Calculated properties

Crystal	Case	Functional	Remark	Energy gained by moving F from an interstitial site 7.3 Å into 4H-SiC to the bound site, E_F at the valence-band edge of 4H-SiC [eV]
C on Si's site with added F near the interface of nitrided SiO2 on the polar faces of 4H-SiC	Si-face 4H-SiC(0001)/nitrided SiO2 interface 1, 3.2 Å on the 4H-SiC side	DFT (r2SCAN)	one site in one model; the passivant doesn't stay bonded at the defect; not checked against measurements	2.14